## low-density amorphous InGaZnO4 (5.53 g/cm³), In atom (neighbours O at 2.08, 2.16, 2.17, 2.22, 2.27 and 2.30 Å; nearest metal Zn at 3.01 Å; 4.14 Å from the defect) at an O vacancy with one H 2.1 Å away (charge 0; as H on metal; the missing O was bonded to 2 In and 1 Zn; the metals nearest to the vacant site are In at 2.1 Å, In at 2.1 Å, Zn at 2.4 Å, Zn at 3.6 Å and Zn at 3.6 Å)
LAK on r2SCAN geometries results
remark: a learned potential made the glass; the structure isn't a minimum in HSE06; it may ionize in a larger cell; this form is never the stable one in HSE06
site-projected s spin magnetisation (PAW sphere): 0.005 electrons
atomic p spin population (PAW sphere): 0.003 electrons
l = 2 spin population in the atom's PAW augmentation sphere: 0.001 electrons